Simulation summary

At the DD-RSH-CAM level, Fe on Al's site in GaAl3P4 (space group P-43m) (an ordered alloy) shows a shortest Fe–P bond length, q = 0 of 2.40 Å, a Fe off-site displacement, q = 0 of 0.00 Å, a shortest Fe–P bond length, q = -1 of 2.43 Å and a Fe off-site displacement, q = -1 of 0.00 Å.